First-principles data

Crystal; Symmetry; Theory; Result
Li3CuS2; Ibam; r2SCAN; conduction-band effective mass 0.39 mₑ
tetragonal Ca2LaAu2; P4/mbm; r2SCAN; "Ca-site V_zz 1.84 ×10²¹ V/m²; asymmetry parameter of the electric field gradient at Ca 0.59; magnitude of the Ca quadrupole coupling constant 1.81 MHz; Ca NQR frequency ν_NQR (highest line) 0.374 MHz; La-site V_zz 5.31 ×10²¹ V/m²; asymmetry parameter of the electric field gradient at La 0.00"
KLaSe2; P63/mmc; r2SCAN+rVV10; average volume per atom 32.0 Å³ per atom
orthorhombic Cs3PbBi2; Ibam; r2SCAN+rVV10; "average Bader charge of Cs 0.67 e; average Bader charge of Pb 0.11 e; average Bader charge of Bi -1.05 e"
CaY2HfN4; P2/m; r2SCAN; "average volume of calcium atoms by Bader partitioning 11.0 Å³; average volume of yttrium atoms by Bader partitioning 12.8 Å³; average volume of hafnium atoms by Bader partitioning 11.5 Å³; average volume of nitrogen atoms by Bader partitioning 15.5 Å³"
LaAcN2; R-3m; HSE06; "computed direct band gap 0.68 eV; computed band gap with SOC 0.48 eV; computed minimum direct band gap with spin-orbit coupling 0.48 eV"
Zr2TiSnO8; P2; HSE06; "computed direct band gap 4.68 eV; computed band gap with SOC 4.61 eV; computed minimum direct band gap with spin-orbit coupling 4.66 eV"
tetragonal TbY4N5; I4/mmm; r2SCAN; "NN Y–N separation 2.44 Å; NN Tb–N separation 2.45 Å"
ScPt3Zn2; P4/mmm; r2SCAN; "magnitude of the Zn quadrupole coupling constant 2.07 MHz; Zn NQR frequency ν_NQR (highest line) 0.621 MHz"
cubic ZrNi4Ru; F-43m; r2SCAN; "colour parameter L* 81; a* -2; b* value 1; chroma (C*_ab) 3"
monoclinic Ba2Mg3F10; C2/m; r2SCAN; "density-of-states mass of conduction electrons 0.52 mₑ; electron effective density of states (Nc) at 300 K 9.4e+18 cm^-3; energy of the next conduction band above the lowest one 0.55 eV; m_h* 20 mₑ; hole density-of-states effective mass 11 mₑ; N_V (300 K) 9.4e+20 cm^-3"
ScHf2Pd3; P4/mmm; r2SCAN; incompressibility 123 GPa